{"formula": "Ag3LaGa2O6", "sg": "C2/m", "xc": "PBEsol", "remark": "doubtful: the cell and its end members may not have kept one structure", "excess enthalpy over a mechanical mixture of R-3m AgGaO2 and R-3m AgLaO2 [meV per atom]": 82.05}